Computed values

DFT-r2SCAN run on η2-CuAl (space group C2/m), dilute Ti solute (remark: it replaces Al) finished: heat of solution at saturation = 1.59 eV, change of volume = 2.5 Å³ per solute atom
r2SCAN+rVV10 with HSE06 band edges run on ZnHgSe₂ (space group I-42d, No. 122), mercury self-interstitial, defect formation energy minimized over growth conditions (remark: further charges may be stable) finished: formation energy with Fermi level in mid gap = 1.43 eV